Calculated properties

Calculations on a sheet of NpI3 [Cmcm] (1 layer) with HSE06+D3(BJ) yield a largest spin moment on one atom of 3.877 μB.

Calculations on bismuth replacing germanium ($\mathrm{Bi_{Ge}}$) (next to 1 C) in ordered Ge$_{0.4}$Si$_{0.6}$C [P1] (1 in 8) with PBEsol yield a density of states within about 0.4 eV of the Fermi level of 0.167 states/eV per atom.

Calculations on the SnTaNbO$_{6}$ (0 1 0) surface [Cm] (3.8 Å film) with HSEsol yield an electron affinity of 3.01 eV.

Calculations on the La$_{2}$NiTiO$_{6}$ (11$\bar{2}$0) surface [R$\bar{3}$] (5.6 Å film) with HSE06 (remark: not the ground state) yield a mean distance to the nearest neighbour of 1.973 Å, a distance between the film's outermost nuclei of 4.946 Å and a shortest distance between two atoms of 1.782 Å.

Calculations on a neutral tin vacancy ($\mathrm{V_{Sn}}$) (site 2 of 2) in CaSn$_{4}$Se$_{5}$ [Immm] (30-atom cell, from the pure elements) with TM (remark: doubtful: it includes the strain energy of another functional's geometry) yield a formation energy of 1.00 eV.

Calculations on neutral interstitial oxygen ($\mathrm{O_{i}}$) in K$_{3}$NiO$_{2}$ [P4$_{2}$/mnm] (24-atom cell) with PBE0 (remark: doubtful) yield a computed widest gap near the Fermi level of 1.874 eV.

Calculations on Ba3Mg2As4 [C2/m] with SevenNet-l3i5 (machine-learned potential) yield a bulk modulus of 37 GPa.

With vdW-DF2, we obtain for Ta$_{2}$ZnBr$_{2}$Cl$_{4}$ [C2/m] (remark: doubtful: the average over energy may be far from the value at the Fermi level itself, and can even change the other way) a density of states within about 0.4 eV of the Fermi level of 0.317 states/eV per atom.